Simulation summary

When Si dangling bond with two Si and one O back bonds near the Si(001)/Al2O3 interface (0.6 Å into the Si from interface 2, the lower (001) face of Si against Al2O3, total charge 0, reaction: Si• + HF → Si-F + H) is calculated with r2SCAN (remark: one path at one site in one model; the released atom ends up bonded, not free; an end point may not be fully relaxed; more than one step, with one saddle converged; the path dips below its start; only H's modes are counted; not checked against measurements), the zero-point energy contribution to the forward reaction barrier for hydrogen (¹H) is -0.239 eV, the ZPE correction to the forward barrier (D) is -0.169 eV, the change in reverse barrier height due to zero-point energy, H case is -0.112 eV, the zero-point energy correction to the reverse barrier for deuterium is -0.080 eV, the zero-point energy of the products minus that of the reactants, with hydrogen is -0.126 eV and the ΔZPE of reaction for D is -0.089 eV.

We ran r2SCAN+rVV10 on a freestanding (001)-oriented tetragonal Hf0.5Zr0.5O2 (P42/nmc) thin film with a thickness of 6 cation layers (indices based on a 3.6 × 3.6 × 5.2 Å unit cell, alternating Hf/Zr layers, 1 substitution(s) of 2 Cl for one O per 26 Å² on each side) (remark: not checked against measurements; it may have no barrier to the lower form; only metastable) and found that its expansion (+) or contraction (−) of the 1–2 cation layer spacing relative to bulk (numbering starts at the outermost layer, both faces averaged) is -3.6 %, its expansion (+) or contraction (−) of the 2–3 cation layer spacing relative to bulk (numbering starts at the outermost layer, both faces averaged) is 0.6 % and its expansion (+) or contraction (−) of the 3–4 cation layer spacing relative to bulk (numbering starts at the outermost layer, both faces averaged) is -0.8 %.

We ran r2SCAN ΔSCF on r2SCAN+rVV10 geometries on a surface Hf atom (bonded to 6 O, and to Cl of the adsorbate; 1.1 Å below the adsorbate-free surface's top heavy atom) beside intact adsorbed MoO2Cl2 on hydroxylated monoclinic HfO2(001), with 7.6 bridging OH per nm² (coverage 0.95 per nm²) (remark: its lab check passed, but had no case like this; less sure for a transition metal in a compound) and found that its Hf 4f7/2 chemical shift referenced to the substrate's own Hf 4f7/2 line is -0.06 eV, its initial-state part of BE(Hf 4f7/2) − BE(substrate Hf 4f7/2) is -0.23 eV and its final-state (screening) contribution to the Hf 4f7/2 binding energy shift from the substrate line is 0.17 eV.

When the band of the antisymmetric Si-O stretch of O bonded to Ru and two Si (one mode per cell) at the reacting site after the step O-Ru(C5H5)* + H2O → O-Ru(OH)* + CpH (earlier: RuCp2 binds at O-H and loses Cp as CpH) on α-cristobalite SiO2(101) surface with 4.9 single silanol groups per nm² (slab model with a cell area of 1.6 nm²) is calculated with PBEsol (remark: such values missed their lab check in r2SCAN+rVV10; the product may have lower forms), the harmonic vibrational frequency is 995 1/cm.

We ran harmonic transition-state theory on optB88-vdW//rev-vdW-DF2 on the reaction ScCp3* → Sc(cyclo[CCHCHCHCH])Cp2* + H* on Al/Sc-terminated Al3Sc(111) precovered with 3.4 C2H5 per nm² (periodic surface cell of 2.03 square nanometres) (remark: the same calculation in rev-vdW-DF2 missed its lab check on clean surfaces' barriers; the layer rearranges into a higher form than its reference, and a lower one may exist; the surface itself rearranges; may be too fast, as any rise to the separated fragments isn't counted) and found that its log10 kf(200 °C) in s⁻¹ is 3.7, its log10 kf(300 °C) in s⁻¹ is 5.3 and its log10 kf(400 °C) in s⁻¹ is 6.4.

We ran r2SCAN-D4/SMD//B3LYP-D4 on the aqueous cleavage of the Si-Si bond of SiH(OH)-SiH2 in the ring SiH(OH)(SiH2)5 (a cluster model of amorphous silicon) by F⁻ (explicit solvation by 3 further H2O, 1 mol dm⁻³ etchant, by an associative mechanism) (remark: this method missed its lab check; the change with temperature is unreliable; rough, as its top isn't a saddle) and found that its log10(k_Eyring/s⁻¹) per bond at 80 °C with 1 mol/L etchant is 4.5.

We ran harmonic transition-state theory on RPBE//rev-vdW-DF2 on the *SiH3N(C(CH3)(NCH(CH3)2))(CH(CH3)2) → *SiH2N(C(CH3)(NCH(CH3)2))(CH(CH3)2) + *H step on copper (111) (remark: a lower, chelated state may have been missed; the reactant is unbound in this method, so this means little) and found that its log10 kf(200 °C) in s⁻¹ is 12.9, its log10 kf(300 °C) in s⁻¹ is 12.9 and its log10 kf(400 °C) in s⁻¹ is 13.0.

We ran LDA on a bilayer of BiTeBr (Br-Bi-Te from the bottom) on BiTeBr (Te-Bi-Br from the bottom) sliding from AbC AbC to AbC BcA stacking (sites lettered from the bottom, anions in capitals) (remark: not checked against measurements; the LDA lacks long-range dispersion) and found that its interlayer binding energy, AbC AbC stacking is 8.48 meV Å⁻².